Formula & Case & Functional & Remark & Electric quadrupole coupling constant C_Q of the O-17 nucleus [MHz] & η (EFG) \\
\hline
low-density amorphous InGaZnO4 (4.75 g/cm³) & O atom (bonded to 1 In and 2 Ga at 1.86 to 2.12 Å), quenched sample no. 1, free of defects & r2SCAN & such values missed their lab check; a learned potential made the glass & 5.03 & 0.16 \\